First-principles data

Crystal	Space group	System	Method	Remark	ΔE$_{f}$ [eV]
Al$_{7}$P$_{4}$As$_{2}$Sb	R3m	Va$_{\mathrm{P}}^{0}$ (site 3 of 4), 56-atom cell, from the pure elements	LDA	doubtful: it includes the strain energy of another functional's geometry	3.99
Hg$_{3}$Cd$_{3}$MgTe$_{7}$	Cm	Te$_{\mathrm{Hg}}^{0}$ (site 3 of 3), 42-atom cell, from the pure elements	MACE-MPA-0 (machine-learned potential)	-	1.17
PtCo$_{2}$Fe$_{9}$	P4/mmm	Va$_{\mathrm{Co}}^{0}$, 24-atom cell, from the pure elements	SCAN+rVV10	doubtful: it includes the strain energy of another functional's geometry	2.69
Ta$_{2}$Ba$_{3}$NaO$_{9}$	P-3m1	Na$_{\mathrm{Ba}}^{0}$ (site 1 of 2), 30-atom cell, from the pure elements	r2SCAN	-	5.60